Simulation summary

Nb3WO8 [Cmmm], at 6 GPa by PBEsol -> cell volume per atom 11.2 Å^3/atom
rocksalt PbSe by MS2 -> bulk modulus B0 52 GPa [experiment: bulk modulus = 54.1 GPa (298 K)]
O5 V1 W1 [I4mm, no. 107], at 6 GPa by MACE-MPA-0 (machine-learned potential) -> cell volume per atom 16.6 Å^3/atom
Fe1 Ge1 Tb1 [P-6m2, no. 187] by PBE -> unit-cell parameter a 4.207 Å, c 18.76 Å
MnI2, sheet, -2% uniaxial strain along a shortest lattice vector by PBEsol (remark: doubtful) -> effective mass of electrons 0.86 mₑ
Ag1 Hg1 S3 Sb1 [Cc, no. 9] by LDA -> cell volume per atom 21.6 Å^3/atom
ordered CdS₀.₅Se₀.₅ [P-4m2, no. 115], (001) plane strained biaxially by +1.5% by PBEsol -> cell volume per atom 26.7 Å^3/atom
ordered In₀.₅Ga₀.₅AlO₃ [R3, no. 146], (0001) plane strained biaxially by -3.6% by GW (G0W0@PBE) -> computed energy band gap 5.40 eV
Zr4CN3 [Cmmm], +0.75% biaxial strain in the (001) plane by RPBE -> electronic DOS in a window of about ±0.2 eV centered on the Fermi energy 0.289 states/eV per atom
Sr2RuSnO6 [I4/m], -0.5% biaxial strain in the (100) plane by PBE (remark: not the ground state) -> cell volume per atom 13.1 Å^3/atom
O4 Si1 Zr1 [P2₁/m, no. 11] by PBE -> effective mass of electrons 1.65 mₑ
O6 Pb2 Ru1 Zr1 [P4mm, no. 99], at 8 GPa by r2SCAN -> cell volume per atom 12.8 Å^3/atom